Computed values

Task: estimate the DFT-LDA result for antimony incorporated on the silicon sublattice in tetragonal Ca3Co4Si4 (space group I-42m, #121) (1 out of 12).
Answer: density of states within about 0.4 eV of the Fermi level 0.541 states/eV per atom

Task: estimate the r2SCAN meta-GGA result for cubic CoPt7 (space group Fm-3m, #225).
Answer: lattice constant a 7.820 Å

Task: estimate the PBEsol+DMFT result for a neutral Al vacancy (next to 6 Al and 6 Cr) in TiCrAlC (space group P-6m2) (32-atom cell).
Answer: largest lasting moment of a d shell in the paramagnet 0.491 μB and largest instantaneous moment of a d shell 2.031 μB

Q: What does BLYP give for B27 iron monoboride (001) (7.9 Å slab)?
A: The theoretical band gap is 0.00 eV.
In experiments on bulk FeB (Pnma), the band gap is 0 eV (a metal, no gap).

Task: estimate the DFT (PBEsol) result for orthorhombic NaSi6 (space group Cmcm, #63).
Answer: formation energy 0.00 eV per atom

Q: What does AM05 give for a neutral calcium-on-antimony antisite defect in monoclinic Ca2MnSbO6 (space group C2/m, #12) (relative to the pure elements, supercell of 40 atoms) (remark: not the ground state; doubtful: it includes the strain energy of another functional's geometry)?
A: The formation energy is -3.50 eV.

Q: What does HSE06 hybrid DFT give for monoclinic GaAl7N7As (space group Pm, #6)?
A: The theoretical gap between filled and empty levels is 0.649 eV.

Task: estimate the r2SCAN+rVV10 result for monoclinic Sb5As3Se12 (space group Pm, #6) (remark: doubtful: it includes the strain energy of another functional's geometry).
Answer: energy of mixing from Sb2Se3 and As2Se3 in the Pnma structure 12.47 meV/atom

Task: estimate the optB88-vdW result for a neutral selenium vacancy defect (site 1 of 2) in monoclinic In8Te3Se2S3 (space group Cm, #8) (relative to the pure elements, supercell of 48 atoms) (remark: doubtful: it includes the strain energy of another functional's geometry).
Answer: formation energy 0.88 eV

Task: estimate the r2SCAN meta-GGA result for tetragonal Ni4ZnAl3 (110) (space group P4/mmm, #123) (10.1 Å slab).
Answer: work function 4.84 eV

Task: estimate the SOGGA result for tetragonal ZrTi3Au4In8 (space group I4/mmm, #139).
Answer: volume 18.8 Å³ per atom

Q: What does HSE06 hybrid DFT give for CsRbK2Ca4Sb4 (space group I4mm)?
A: The hole mass (harmonic mean over directions) is 2.119 m_e and the energy of mixing from RbKCa2Sb2 and CsKCa2Sb2 in the P4mm structure is 0.303 meV/atom.

Q: What does PET-MAD-S 1.6 (machine-learned potential) give for Sb substituting for Ge in GeSi7 (space group C2/m) (1 in 6)?
A: The substitution energy is 0.88 eV.

Task: estimate the r2SCAN meta-GGA result for the (110) surface of ZrTiPdIn (space group P4mm) (6.4 Å film).
Answer: surface energy 1.40 J/m²

Task: estimate the HSE06 hybrid DFT result for lanthanum incorporated on the gadolinium sublattice in monoclinic gadolinium tantalate (space group P2/c, #13) (1 out of 4).
Answer: theoretical widest gap near the Fermi level 5.607 eV, theoretical gap between filled and empty levels 5.607 eV, net spin moment of the cell 21 μB and largest spin moment on one atom 6.844 μB

Q: What does rev-vdW-DF2 give for monoclinic Hf3ZrSn2S4Se8 (space group Cm, #8)?
A: The energy of mixing from Hf2SnS2Se4 and Zr2SnS2Se4 in the P3m1 structure is 0.972 meV/atom.

Task: estimate the r2SCAN+D3(BJ) result for SrZn2AlSi (space group I4mm).
Answer: volume 19.4 Å³ per atom

Task: estimate the r2SCAN meta-GGA result for magnesium incorporated on the cobalt sublattice in Heusler NbCo2Al (x_Mg = 6.25%).
Answer: lattice constant a 5.963 Å, mean distance from the doped site to its 8 nearest neighbours 2.655 Å and change in volume per atom 1.661 %

Q: What does HSE06 hybrid DFT give for Co substituting for Au in Ba2AuInO4 (space group P4/mmm) (1 in 4) (remark: doubtful)?
A: The theoretical widest gap near the Fermi level is 2.239 eV.

Q: What does DFT (PBEsol) give for a neutral Fe vacancy (site 2 of 2) in Fe2Pt (space group Pnma) (24-atom cell)?
A: The density of states within about 0.4 eV of the Fermi level is 1.041 states/eV per atom, the spin polarisation near the Fermi level is -37.04 %, the net spin moment of the cell is 43.89 μB and the largest spin moment on one atom is 2.857 μB.

Q: What does HSE06 hybrid DFT give for In2Se5 (space group I4/m)?
A: The theoretical smallest direct gap is 2.180 eV and the hole mass (harmonic mean over directions) is 0.673 m_e.

Task: estimate the DFT-LDA result for ruthenium incorporated on the cobalt sublattice in tetragonal TiCo2Al5 (space group I4/mmm, #139) (1 out of 8).
Answer: density of states within about 0.4 eV of the Fermi level 0.525 states/eV per atom

Q: What does r2SCAN meta-GGA give for chlorine incorporated on the selenium sublattice (site 1 of 2) in monoclinic MgAg2SiSSe3 (space group Cm, #8) (1 out of 12)?
A: The theoretical widest gap near the Fermi level is 0.741 eV and the theoretical gap between filled and empty levels is 0.741 eV.

Task: estimate the DFT (PBEsol) result for calcium incorporated on the potassium sublattice in tetragonal CsKIn2Pb2 (space group P4mm, #99) (1 out of 4) (remark: doubtful).
Answer: substitution energy -0.35 eV

Q: What does WC give for a (001)-oriented film of Mg3PdIn (thickness ≈ 9 Å, indices referred to the ordered cell, Tl substituted for the outermost In) (remark: doubtful)?
A: The density of states within about 0.2 eV of the Fermi level is 0.539 states/eV per atom.

Task: estimate the optB88-vdW result for tin incorporated on the germanium sublattice (site 1 of 2) in tetragonal Ge3Si5 (space group I-42m, #121) (1 out of 24).
Answer: theoretical widest gap near the Fermi level 0.580 eV and theoretical gap between filled and empty levels 0.580 eV

Q: What does DFT-LDA give for a (110) film of InMnI3 (about 8 Å thick (on the ordered crystal's own axes), with Br for the outermost I)?
A: The electron affinity is 4.35 eV.

Q: What does PET-OMat-S (machine-learned potential) give for monoclinic Cd2HgSe2Te (010) (space group Cm, #8) (8.8 Å slab)?
A: The surface energy is 0.18 J/m².

Q: What does r2SCAN meta-GGA give for trigonal CoNi2 (0001) (space group P-3m1, #164) (18.0 Å slab)?
A: The work function is 4.75 eV.

Task: estimate the HSE06 hybrid DFT result for orthorhombic BaIrIn2 (001) (space group Cmcm, #63) (12.1 Å slab) (remark: doubtful: it includes the strain energy of another functional's geometry).
Answer: surface energy 0.77 J/m²

Q: What does vdW-DF2 give for tetragonal Mg2PdSn2 (001) (space group I41/amd, #141) (4.9 Å slab) (remark: doubtful: it includes the strain energy of another functional's geometry)?
A: The surface energy is 0.39 J/m².

Q: What does SevenNet-0 (machine-learned potential) give for tetragonal Sr2ScO3F (space group P4/nmm, #129)?
A: The lowest optical phonon at the zone centre (negative if imaginary) is 23.60 cm⁻¹.